Sr2HfTiO6 (P4/m), -1.5% biaxial strain in the (001) plane / PBE / lattice parameter along the a axis: 5.582 angstrom / cell parameter along the c axis: 4.126 angstrom / density: 6.427 g/cc / mean distance to the closest neighbouring atom: 2.119 angstrom / smallest first-neighbour distance of hafnium: 2.056 angstrom / distance from hafnium to the furthest atom in its first coordination sphere: 2.063 angstrom
MgZn3O4 (P3m1), at 12 GPa / PBEsol / lattice parameter along the a axis: 3.180 angstrom / cell parameter along the c axis: 20.13 angstrom / density: 5.358 g/cc / mean distance to the closest neighbouring atom: 1.925 angstrom / smallest first-neighbour distance of magnesium: 1.910 angstrom / distance from magnesium to the furthest atom in its first coordination sphere: 1.931 angstrom
Gd2Fe12P7 (P-6) / PBE+U / lattice parameter along the a axis: 8.984 angstrom / cell parameter along the c axis: 3.657 angstrom
GaAl2P3 (P3m1) / PBE / lattice parameter along the a axis: 3.894 angstrom / cell parameter along the c axis: 9.534 angstrom / density: 2.873 g/cc / mean distance to the closest neighbouring atom: 2.382 angstrom
Cd5ZnS3Se3 (P3m1) / PBEsol / lattice parameter along the a axis: 4.150 angstrom / cell parameter along the c axis: 20.42 angstrom / density: 5.236 g/cc / mean distance to the closest neighbouring atom: 2.513 angstrom
La2Ni2Cu4P5 (I4/mmm) / PBE / lattice parameter along the a axis: 4.039 angstrom / cell parameter along the c axis: 24.66 angstrom
CsNaMnO2 (Cccm) / PBE+U / lattice parameter along the a axis: 9.920 angstrom / length of lattice vector b: 10.51 angstrom / cell parameter along the c axis: 6.999 angstrom
HfZr3Mo2N6 (P-3m1), -1% biaxial strain in the (11-20) plane / PBEsol / lattice parameter along the a axis: 2.993 angstrom / cell parameter along the c axis: 17.07 angstrom / density: 9.051 g/cc / mean distance to the closest neighbouring atom: 2.218 angstrom / smallest first-neighbour distance of zirconium: 2.280 angstrom / distance from zirconium to the furthest atom in its first coordination sphere: 2.301 angstrom
Bi5AsSe3Te3 (P3m1), +2% biaxial strain in the (0001) plane / PBE+D3(BJ) / lattice parameter along the a axis: 4.328 angstrom / cell parameter along the c axis: 22.36 angstrom / density: 7.967 g/cc / mean distance to the closest neighbouring atom: 2.982 angstrom / smallest first-neighbour distance of selenium: 2.784 angstrom / distance from selenium to the furthest atom in its first coordination sphere: 3.108 angstrom
Ba2ZrSnO6 (P4/mmm), +3.6% biaxial strain in the (110) plane / PBEsol / lattice parameter along the a axis: 5.911 angstrom / cell parameter along the c axis: 4.323 angstrom / density: 6.393 g/cc / mean distance to the closest neighbouring atom: 2.262 angstrom / smallest first-neighbour distance of barium: 2.955 angstrom / distance from barium to the furthest atom in its first coordination sphere: 3.045 angstrom
Co6NiAg6Si2 (Fd-3m) / PBE / lattice parameter along the a axis: 11.95 angstrom
Fe3PtNi4 (R-3m), +0.75% biaxial strain in the (0001) plane / PBEsol / lattice parameter along the a axis: 5.082 angstrom / cell parameter along the c axis: 12.37 angstrom / density: 10.76 g/cc / mean distance to the closest neighbouring atom: 2.531 angstrom / smallest first-neighbour distance of iron: 2.531 angstrom / distance from iron to the furthest atom in its first coordination sphere: 2.541 angstrom
K3Mn2NiO6 (P-1) / PBE+U / lattice parameter along the a axis: 6.359 angstrom / length of lattice vector b: 7.521 angstrom / cell parameter along the c axis: 8.545 angstrom
Hf4ZrN5 (I4/mmm), +2% biaxial strain in the (001) plane / r2SCAN / lattice parameter along the a axis: 3.262 angstrom / cell parameter along the c axis: 22.48 angstrom / density: 12.15 g/cc / mean distance to the closest neighbouring atom: 2.237 angstrom / smallest first-neighbour distance of hafnium: 2.219 angstrom / distance from hafnium to the furthest atom in its first coordination sphere: 2.307 angstrom
TlPbCl2Br (Pmma), at 1.5 GPa / PBEsol / lattice parameter along the a axis: 14.37 angstrom / length of lattice vector b: 3.955 angstrom / cell parameter along the c axis: 5.765 angstrom / density: 5.701 g/cc / mean distance to the closest neighbouring atom: 2.904 angstrom / smallest first-neighbour distance of chlorine: 2.838 angstrom
BaSrTi2O6 (Fm-3m) / PBEsol / lattice parameter along the a axis: 7.865 angstrom / density: 5.690 g/cc / mean distance to the closest neighbouring atom: 2.129 angstrom